First-principles data

Ag₂GeS₃ in Cc, #9; rev-vdW-DF2 (remark: doubtful: it includes the strain energy of another functional's geometry); formation energy per atom -0.32 eV/atom [expt.: Ag2GeS3 (Cmc21): formation enthalpy = -198 kJ/mol (298 K, EMF)]
Na₄NiTeO₆ in P1̄, #2, neutral Ni monovacancy (VNi), 48-atom cell; HSE06; calculated E_gap (HOMO-LUMO) 1.567 eV; M_tot per cell 6 Bohr magnetons; highest spin magnetic moment among all atomic sites 2.071 Bohr magnetons
SrNbO3 in Pnma, (100) surface, 5.7 Å film; HISS (remark: doubtful: it includes the strain energy of another functional's geometry); surface energy γ 1.22 J/m^2
InS in Pnnm, Ti substituting for In, 6.25% Ti; PBEsol+DMFT; highest long-lived on-site d-electron moment in the paramagnetic (PM) phase 0.694 Bohr magnetons; largest instantaneous d-shell moment m_inst 1.535 Bohr magnetons
TaSe₂ in R3̄m, #166, two-dimensional structure, 1 layer; vdW-DF2; cleavage energy E_cl 0.28 J/m^2
Y₄SnSbSe₂ in P2/m, #10; LDA; average volume per atom 25.4 Å^3/atom
hexagonal TiB₂, Cr on the Ti site (CrTi), 12.5% Cr; r2SCAN; a-axis length 3.020 angstrom; lattice parameter c 3.199 angstrom; average distance from the dopant site to its 12 nearest neighbors 2.357 angstrom; ΔV_atom/V_atom -1.088 %
TiAu₄ in I4/m, #87; WC (remark: doubtful: the average over energy may be far from the value at the Fermi level itself, and can even change the other way); average DOS within approximately ±0.4 eV of the Fermi level 0.751 states/eV per atom
YZn₃, slab model of the (001) surface, about 10 Å thick; HSE06; work function 3.20 eV
Sn₂Ge₂RuP₄ in P1, #1; LDA (remark: doubtful: it includes the strain energy of another functional's geometry); formation energy per atom -0.15 eV/atom
Cd₂SnO₄ in Pbam, #55, Be on the Sn site (BeSn), 1 in 4; HSE06 (remark: doubtful); calculated maximum bandgap in the neighbourhood of the Fermi energy 0.968 eV
Na₂YInI₆ in R3, #146, neutral Na monovacancy (VNa) (site 1 of 2), 30-atom cell; PBEsol (remark: doubtful: the moment doesn't fit the electron count, so bands are partly filled on this k-mesh); M_tot per cell 0.556 Bohr magnetons; highest spin magnetic moment among all atomic sites 0.152 Bohr magnetons
ilmenite NiTiO₃, Mo on the Ti site (MoTi), 1 in 8; PBEsol (remark: not the ground state); M_tot per cell 14 Bohr magnetons; highest spin magnetic moment among all atomic sites 1.492 Bohr magnetons
Mg₂ZnO₃(010) surface in Ama2, #40, 4.0 Å film; MS1; electron affinity 3.09 eV
C15b MgCu₄Sn, Sb on the Sn site (SbSn), 1 in 4; PBEsol; energy of substitution 0.34 eV
CaRuPd2Ga4 in R-3m; HSE06; average DOS within approximately ±0.4 eV of the Fermi level 0.297 states/eV per atom